Calculated properties

1. trigonal Sc<sub>2</sub>Ca<sub>10</sub>N<sub>7</sub> (No. 164): GGA-PBEsol formation enthalpy -1.0 eV per atom
2. ZnGaSnAs3 (Cm), temperature: 300: r2SCAN+rVV10 lattice thermal conductivity along the c axis at 300 K (BTE, r2SCAN) 17.49 W/m-K
3. hexagonal Ga<sub>2</sub>InNi<sub>3</sub> (No. 191): r²SCAN ρ 7.96 g/cc, E<sub>compound</sub> − E<sub>competing</sub> phases 23 meV atom⁻¹, cohesive energy E<sub>c</sub> 3.99 eV per atom, electronic density of states at the Fermi level N(E<sub>F</sub>) 0.36 per eV per atom
4. (20-21) hexagonal Be<sub>4</sub>Hf<sub>3</sub>ScGe<sub>4</sub> surface (No. 187): GGA-PBEsol surface energy σ 1.9 J/m2
5. trigonal GaZn<sub>2</sub>Ag<sub>3</sub> (No. 164): r²SCAN magnetic moment 0.0 μB per atom
6. rhombohedral CsGeCl3 (R3m): r2SCAN+rVV10 mean atomic volume 31 A^3/atom
7. rhombohedral CuCo<sub>4</sub>Mg<sub>7</sub>H<sub>24</sub> (No. 160): r²SCAN largest atomic magnetic moment 0.85 μB, volume magnetization μ<sub>0M</sub> 0.00 T, unsigned degree of spin polarisation at E<sub>F</sub> 0.00 %
8. MgSc2Zr2N5 (Immm): r²SCAN mean atomic volume 11 A^3/atom